First-principles data

[r2SCAN+rVV10] Zn2MgP2 (R3m): formation energy = -0.44 eV/atom
[DFT (PBE)] IrLa (Fm-3m): formation energy = -0.45 eV/atom
[DFT (r2SCAN)] CmB2C2 (P4/mbm): formation energy = -0.45 eV/atom
[r2SCAN+rVV10] ZnGd2Sb4 (P-4m2): formation energy = -0.80 eV/atom
[DFT (r2SCAN)] ZrGeP (P4/nmm): formation energy = -0.85 eV/atom
[r2SCAN+rVV10] Pt2CoFe (Imm2): formation energy = -0.25 eV/atom
[DFT (r2SCAN)] Ni2Mo3N (P4132): formation energy = -0.27 eV/atom
[r2SCAN+rVV10] pyrite-type CoPS: formation energy = -0.63 eV/atom
[HSEsol] AlGaCdS4 (I-4): formation energy = -0.96 eV/atom
[DFT (PBE)] CsSbO2 (C2/c): formation energy = -1.48 eV/atom
[DFT (r2SCAN)] Al2Sr3Si4 (P-62m): formation energy = -0.43 eV/atom
[DFT (r2SCAN)] NaB2AsO6 (C2/c): formation energy = -1.96 eV/atom
[r2SCAN+rVV10] TcOsI4Cl2 (C2/m): formation energy = -0.27 eV/atom
[r2SCAN+rVV10] FeNa2Br4 (Cmmm): formation energy = -1.30 eV/atom
[DFT (r2SCAN)] Li4ZnF6 (C2/m): formation energy = -2.98 eV/atom
[DFT (r2SCAN)] Al3Pt (Pnma): formation energy = -0.70 eV/atom
[DFT (PBE)] rock-salt EuS (Fm-3m): formation energy = -2.19 eV/atom [experimental value: formation enthalpy -106.7 kcal/mol (298 K)]
[r2SCAN+rVV10] HfGeS3 (Pnma): formation energy = -1.20 eV/atom
[r2SCAN+D3] Al5Y3C6 (P3m1): formation energy = -0.46 eV/atom
[DFT (r2SCAN)] PtRuF6 (R-3): formation energy = -1.58 eV/atom
[DFT (PBE)] ZnPdTm (P-62m): formation energy = -0.76 eV/atom
[r2SCAN+rVV10] VOCl2 (C2/c): formation energy = -1.99 eV/atom [experimental value: VOCl2 (Immm): formation enthalpy -165 kcal/mol, or -1.79 eV/atom (298 K)]
[DFT (r2SCAN)] Cr3OsO8H2 (C2/m): formation energy = -1.81 eV/atom
[r2SCAN+rVV10] RbCu2I3 (Cmcm): formation energy = -0.63 eV/atom